Calculated properties

Formula, Space group, Case, Theory, Remark, Result
MgPt2Ni, Cmmm, +6.75% shear strain between [010] and [100], MACE-MPA-0 (machine-learned potential), -, E(ε) − E(0) 19.44 meV/atom; shearing stress (τ) 6.389 GPa
NbRuSi, P-6m2, "(10-10) plane strained biaxially by +3%, remaining dimensions unchanged", PET-OMat-S (machine-learned potential), -, E(ε) − E(0) 34.90 meV/atom; direction-averaged in-plane stress σip (positive for tension) 11.51 GPa
HgS2Sn, P3m1, +1.5% axial strain along [11-20] at fixed cross-section, r²SCAN, doubtful: it relaxed to a cell whose proportions differ from the given one's by over 8%, "E(ε) − E(0) 1.547 meV/atom; σ (uniaxial, tension positive) 1.159 GPa"
MgSe2Sr, R-3m, under biaxial strain of +0.5% in the (0001) plane, vdW-DF3-opt1, -, E(ε) − E(0) 0.343 meV/atom; direction-averaged in-plane stress σip (positive for tension) 0.491 GPa